Simulation summary

When P at infinite dilution in AlTa3C (space group Cmcm) is calculated with r2SCAN, the solution energy of P is -1.53 eV, the enthalpy of solution of P at saturation is 0.44 eV and the change in crystal volume on incorporating a single phosphorus impurity is -4.5 Å³.
When a dilute P solute in TaNb3C4 (space group Cmmm) is calculated with r2SCAN, the solution energy of P is 1.50 eV, the enthalpy of solution of P at saturation is 2.53 eV and the change in crystal volume on incorporating a single phosphorus impurity is 10.3 Å³.
When P at infinite dilution in α-tungsten monoboride is calculated with r2SCAN, the solution energy of P is 2.00 eV, the enthalpy of solution of P at saturation is 2.81 eV and the change in crystal volume on incorporating a single phosphorus impurity is 6.4 Å³.
We ran r2SCAN on P at infinite dilution in CoFe3 (space group P4/mmm) and found that its solution energy of P is -0.51 eV, its enthalpy of solution of P at saturation is 0.48 eV and its change in crystal volume on incorporating a single phosphorus impurity is 1.0 Å³.
When a dilute P solute in LaIrSi3 (space group I4mm) is calculated with r2SCAN, the solution energy of P is -0.84 eV, the enthalpy of solution of P at saturation is 0.53 eV, the change in crystal volume on incorporating a single phosphorus impurity is 0.5 Å³ and the excess of the dissolution enthalpy at saturation over its element-referenced value is 1.37 eV.
When a dilute P solute in Hf6C5N (space group C2/m) is calculated with r2SCAN, the solution energy of P is -0.88 eV, the enthalpy of solution of P at saturation is 1.42 eV and the change in crystal volume on incorporating a single phosphorus impurity is 12.0 Å³.
We ran r2SCAN on a dilute P solute in Zr6N5 (space group C2/m) and found that its solution energy of P is -1.04 eV, its enthalpy of solution of P at saturation is 2.35 eV and its change in crystal volume on incorporating a single phosphorus impurity is 12.1 Å³.
We ran r2SCAN on P at infinite dilution in Zr7N8 (space group P-1) and found that its solution energy of P is 1.47 eV, its enthalpy of solution of P at saturation is 1.65 eV and its change in crystal volume on incorporating a single phosphorus impurity is 9.9 Å³.